Computed values

We ran r²SCAN on the dilute limit of Sb doping in A15 Mo₃Al (remark: it replaces Al; with a chemical potential of -1.03 eV for the replaced atom) and found that its solution enthalpy referenced to the pure solute element is 0.19 eV.

When the (110) surface of Ca2Hf3O8 [C2/m] (ending in O over O and Ca) is calculated with r²SCAN, the energy of filled surface states above the top of the valence band is 0.44 eV and the isotropic part of the surface stress tensor (positive for tension) is 0.2 N/m.